First-principles data

Q: What does PW91 give for rhombohedral MgNiO₆Ti₂ [R3] (remark: doubtful: it includes the strain energy of another functional's geometry)?
A: The formation energy from the elements is -2.63 eV/atom.

Q: What does PBE+D3(BJ) give for hexagonal ordered In₀.₅Ga₀.₅Te [P-6m2]?
A: The formation energy from the elements is -0.27 eV/atom.

Task: estimate the r2SCAN result for trigonal C₇GeSi₈ [P3m1] (remark: doubtful: it includes the strain energy of another functional's geometry).
Answer: formation energy from the elements -0.16 eV/atom

Task: estimate the PBE+D3 result for monoclinic As₂Ga₂InSb [Cm].
Answer: formation energy from the elements -0.26 eV/atom

Task: estimate the PET-OMat-S (machine-learned potential) result for orthorhombic ordered In₀.₂₅Ga₀.₇₅Sb₀.₅As₀.₅ [Amm2].
Answer: formation energy from the elements -0.18 eV/atom

Task: estimate the rSCAN result for trigonal Pb₂Te₅V₂ [P-3m1] (remark: doubtful: it includes the strain energy of another functional's geometry).
Answer: formation energy from the elements -0.38 eV/atom

Q: What does PET-MAD-S 1.6 (machine-learned potential) give for Ba5Cl2Br8 [P4/n]?
A: The formation energy from the elements is -2.75 eV/atom.

Task: estimate the LDA result for monoclinic BiSe₄Ta [Cm] (remark: doubtful: it includes the strain energy of another functional's geometry).
Answer: formation energy from the elements -0.36 eV/atom

Q: What does rVV10 give for tetragonal ordered Mg₀.₅Zn₀.₅SnO₂ [P4/nmm]?
A: The formation energy from the elements is -1.64 eV/atom.

Q: What does PBEsol give for tetragonal BrCNaSr₂ [P4mm] (remark: doubtful: it includes the strain energy of another functional's geometry)?
A: The formation energy from the elements is -0.21 eV/atom.

Q: What does PBE give for monoclinic Ga₂Pd₃Sb₂ [C2/m]?
A: The formation energy from the elements is -0.41 eV/atom.

Q: What does PBEsol give for Ta3NbTi2C6 [C2] (remark: doubtful: it includes the strain energy of another functional's geometry)?
A: The formation energy from the elements is -0.79 eV/atom.